1. Ca3Mg7Cu2 [R-3m]: DFT (r2SCAN) nearest neighbours (Mg–Cu) 2.66 Å, nearest neighbours (Mg–Mg) 3.05 Å, nearest neighbours (Ca–Cu) 3.53 Å, nearest neighbours (Ca–Mg) 3.59 Å
2. Rb$_{2}$CePaS$_{4}$ [P2/m, monoclinic]: r2SCAN+rVV10 nearest neighbours (Pa–S) 2.80 Å, nearest neighbours (Ce–S) 2.88 Å, nearest neighbours (Rb–S) 3.29 Å
3. Ir$_{2}$CuAl$_{8}$ [Immm, orthorhombic]: DFT (r2SCAN) nearest neighbours (Cu–Al) 2.48 Å, nearest neighbours (Ir–Al) 2.57 Å
4. Sc$_{9}$HfAl$_{2}$ [P4/mmm, tetragonal]: DFT (r2SCAN) nearest neighbours (Sc–Sc) 3.12 Å, nearest neighbours (Sc–Al) 3.15 Å, nearest neighbours (Sc–Hf) 3.16 Å
5. V12RhPt3 [Pmmm]: DFT (r2SCAN) nearest neighbours (V–V) 2.36 Å, nearest neighbours (V–Rh) 2.65 Å, nearest neighbours (V–Pt) 2.67 Å
6. Ti$_{6}$IrZn [Amm2, orthorhombic]: DFT (r2SCAN) nearest neighbours (Ti–Zn) 2.67 Å, nearest neighbours (Ti–Ir) 2.68 Å, nearest neighbours (Ti–Ti) 2.68 Å
7. La$_{3}$Rh$_{2}$Si$_{4}$ [C2/m, monoclinic]: DFT (r2SCAN) nearest neighbours (Rh–Si) 2.36 Å, nearest neighbours (La–Si) 3.16 Å, nearest neighbours (La–Rh) 3.18 Å
8. Sc$_{2}$Rh$_{3}$Ga [P-3m1, trigonal]: DFT (r2SCAN) nearest neighbours (Sc–Rh) 2.63 Å, nearest neighbours (Rh–Ga) 2.65 Å
9. C$_{16}$H$_{13}$BrN$_{2}$O$_{4}$S [P-1, triclinic]: r2SCAN+rVV10 nearest neighbours (H–N) 1.03 Å, nearest neighbours (C–H) 1.08 Å, nearest neighbours (C–O) 1.22 Å, nearest neighbours (C–N) 1.30 Å, nearest neighbours (C–C) 1.37 Å, nearest neighbours (C–S) 1.70 Å
10. Bi$_{2}$ZnO$_{4}$ [C2/m, monoclinic]: DFT (r2SCAN) nearest neighbours (Zn–O) 1.99 Å, nearest neighbours (Bi–O) 2.14 Å
11. ordered IrIn$_{0.2}$Ga$_{0.8}$ [P4/mmm, tetragonal]: DFT (r2SCAN) nearest neighbours (Ir–Ga) 2.56 Å, nearest neighbours (Ir–In) 2.88 Å
12. C$_{7}$H$_{4}$FeN$_{2}$O$_{6}$ [Pna2$_{1}$, orthorhombic]: r2SCAN+rVV10 nearest neighbours (O–H) 1.00 Å, nearest neighbours (C–H) 1.08 Å, nearest neighbours (C–O) 1.24 Å, nearest neighbours (C–N) 1.33 Å, nearest neighbours (Fe–O) 2.03 Å
13. CeCrGe$_{3}$ [P6$_{3}$/mmc, hexagonal]: DFT (r2SCAN) nearest neighbours (Cr–Ge) 2.54 Å, nearest neighbours (Ce–Ge) 3.09 Å
14. HfZrTiNi$_{2}$Pd$_{2}$As$_{4}$ [Pm, monoclinic]: DFT (r2SCAN) nearest neighbours (Ni–As) 2.37 Å, nearest neighbours (Ti–As) 2.49 Å, nearest neighbours (Pd–As) 2.50 Å, nearest neighbours (Hf–As) 2.72 Å, nearest neighbours (Zr–As) 2.74 Å
15. LaFe$_{5}$Al$_{7}$ [Imm2, orthorhombic]: DFT (r2SCAN) nearest neighbours (Fe–Fe) 2.49 Å, nearest neighbours (Fe–Al) 2.53 Å, nearest neighbours (La–Al) 3.02 Å
16. BaAgSeBr [R-3m, rhombohedral]: r2SCAN+rVV10 nearest neighbours (Ag–Se) 2.73 Å, nearest neighbours (Ba–Br) 3.16 Å